Computed values

Q: What does HSE06 give for the (Oᵢ + Oᵢ) complex in hexagonal La₂O₃ (charge -1, spin 1/2, about C1 symmetry, nucleus: La with 7 O at 2.34 to 2.75 Å, 4.83 Å from the atom with the most spin) (remark: this charge is never the stable one; the isotropic part lacks core polarization)?
A: The ¹³⁹La A-tensor principal component (smallest in magnitude) is 27.8 MHz, the intermediate-magnitude principal value of the HFC tensor A(¹³⁹La) is 27.9 MHz and the ¹³⁹La A-tensor principal component (largest in magnitude) is 46.5 MHz.